At the PET-OMAD-S (machine-learned potential) level, CaGaGeH (P3m1, #156) shows a c$_{44}$ of 33.57 GPa, a Poisson's ratio (Hill) of 0.244, a longitudinal sound speed in the polycrystalline material of 4.681 km s⁻¹, a polycrystalline transverse sound velocity of 2.724 km s⁻¹ and a θ$_{D}$ from elastic constants of 350.4 K.
According to PET-OMAD-S (machine-learned potential), HgAlGaS$_{4}$ (I-4, #82) has a c$_{44}$ of 31.68 GPa, a highest Γ-point phonon frequency of the simulation cell of 438.5 cm-1, a mixing energy relative to HgGa$_{2}$S$_{4}$ and HgAl$_{2}$S$_{4}$ in the I-4 structure of -0.858 meV/atom, a Poisson's ratio (Hill) of 0.255, a longitudinal sound speed in the polycrystalline material of 3.943 km s⁻¹ and a polycrystalline transverse sound velocity of 2.262 km s⁻¹.
According to PET-OMat-S (machine-learned potential), BeZnS$_{2}$ (P-4m2, #115) has a c$_{44}$ of 58.56 GPa, a Poisson's ratio (Hill) of 0.260, a longitudinal sound speed in the polycrystalline material of 6.485 km s⁻¹, a polycrystalline transverse sound velocity of 3.693 km s⁻¹ and a θ$_{D}$ from elastic constants of 473.5 K.
According to DFT (PBEsol), Ga$_{2}$AlNAs$_{2}$ (I-4m2, #119) has a c$_{44}$ of 54.90 GPa, a Poisson's ratio (Hill) of 0.281, a Vickers hardness (empirical model) of 7.026 GPa, a longitudinal sound speed in the polycrystalline material of 5.543 km s⁻¹, a polycrystalline transverse sound velocity of 3.061 km s⁻¹ and a θ$_{D}$ from elastic constants of 384.6 K.